Calculated properties

Formula, Space group, System, Functional, Remark, Result, expt.
Cu2Ta4O11, "P2/c, no. 13", -, r²SCAN+U, -, E_f -2.71 eV/atom, -
CsTl4InAl4Ge5O20, "P-4, no. 81", -, hybrid DFT (HSE06), -, ion-clamped dielectric constant 2.73; frequency of the lowest-lying optic mode at the zone centre 20 cm^-1; highest Γ-point phonon frequency including LO–TO splitting 963 cm^-1, -
CaMgTe2, P-3m1, (20-21) surface, r²SCAN+rVV10, -, surface formation energy 0.62 J/m^2, -
rock-salt ZrN, -, -, DFT-PBEsol, -, ρ(300 K) 10.9 micro-ohm cm, resistivity = 21 μΩ cm (fcc)
Bi2Ti2O7, "Ima2, no. 46", -, "r²SCANh, of the electrons alone, at long wavelengths", -, birefringence magnitude 0.042; RI 2.429, -
CdZn3Sb8, "C2, no. 5", -, DFT (r2SCAN), -, rigidity modulus 22 GPa; elastic modulus (E) 57 GPa, -
ScSbO4, "P21212, no. 18", -, DD-r²SCANH with spin-orbit coupling, -, theoretical bandgap energy 5.03 eV, -
HgIn2S4 thiospinel, -, -, "r²SCAN+rVV10 with the gap of HSE06, with independent particles", -, "k (film, λ = 193 nm) 1.67; film RI at 193 nm 2.93", -
SmInS3, Pnma, -, HSE06+D3, -, E_f -1.57 eV/atom, -
SrCd3O4, "R-3c, no. 167", -, hybrid DFT (HSE06), -, theoretical direct band gap 1.13 eV; E_hull (compound itself excluded from the hull) 41 meV/atom, -
HfW2Be2C4, "P-3m1, no. 164", -, hybrid DFT (HSE06), -, volume 9.6 A^3/atom, -
LiAlSiS4, Pnma, -, time-dependent r²SCAN, -, position of the main maximum of −Im(1/ε) in TD-DFT 20.0 eV, -
HgBeTe2, "Pna21, no. 33", start: r²SCAN, G0W0 from r²SCAN, -, minimum direct G0W0 band gap (r2SCAN starting point) 2.16 eV; direct QP gap minus fundamental QP gap (G_0W_0 from r2SCAN) 0.00 eV, -
LaAsO4, "I41/amd, no. 141", temperature: 300, "Boltzmann equation in PET-MAD, on a structure that the potential relaxed and DFT didn't", -, "relative coherence contribution to the lattice thermal conductivity at 300 K (BTE, machine-learned potential) 3.66 %; proportion of heat-carrying phonon scattering due to 4-phonon interactions at 300 K (Peierls-Boltzmann equation, machine-learning force field) 6.4 %; MLIP-BTE mean free path Λ50 at 50% thermal conductivity accumulation at 300 K 31.0 nm; κ_lat (a axis, 300 K, MLIP-BTE) 7.24 W/(m·K); lattice contribution to the thermal conductivity along b at 300 K (Boltzmann transport, ML interatomic potential) 7.24 W/(m·K); phonon thermal conductivity along the c axis at 300 K from the BTE with an ML potential 12.26 W/(m·K)", -
NaCuO2, "Pmmn, no. 59", -, r²SCAN+U, -, theoretical bandgap energy 1.03 eV, -
TaNbN2, "Pm, no. 6", start: r²SCAN, G0W0 from r²SCAN, -, "G0W0 quasiparticle lifetime of electrons 2 eV above the Fermi level 12.2 fs; electron λ_inel (2 eV, G₀W₀) 3.4 nm; G0W0 hole lifetime at 2 eV 16.6 fs; inelastic scattering length of holes at 2 eV in the G0W0 approximation 5.1 nm; electron λ_inel (5 eV, G₀W₀) 0.7 nm", -
Y2AlTeSeBr3Cl2, "C2, no. 5", -, DFT (r2SCAN), -, bulk modulus B0 13 GPa, -
MgNbB4, "Pmmm, no. 47", -, DFT (r2SCAN), -, rigidity modulus 212 GPa; elastic modulus (E) 485 GPa, -
K5InS4, "Pbca, no. 61", -, r²SCAN+rVV10, -, theoretical bandgap energy 2.64 eV, -
RhIr2Sn3, "Pmc21, no. 26", spin-orbit: if heavy, "the bands' velocities (r²SCAN, with PBEsol's spin-orbit correction)", -, "r²SCAN intraband plasma frequency with spin-orbit coupling correction, if any 5.26 eV", -
Dy10Se11S3, "P2/m, no. 10", -, r²SCAN+rVV10, 4f levels left out, theoretical bandgap energy 0.00 eV, -
BaZrTeO6, "P312, no. 149", -, PBE0, -, static dielectric constant κ 11.2, -
Cs2Zn3Te4, "Ibam, no. 72", temperature: 300, Boltzmann equation in the hybrid HSE06, -, "average κL at 300 K (HSE06, BTE) 0.56 W/(m·K); lattice thermal conductivity along the least conductive direction at 300 K (BTE, HSE06) 0.35 W/(m·K); κL,max/κL,min at 300 K (HSE06, BTE) 2.03; average fractional linewidth Γ/ω at T = 300 K from the HSE06 phonon BTE 3.22 %; wave-like tunneling fraction of κL at 300 K from the Boltzmann transport equation with HSE06 20.55 %", -
MgZnP4, P41, -, HSEsol, -, E_f -0.36 eV/atom, -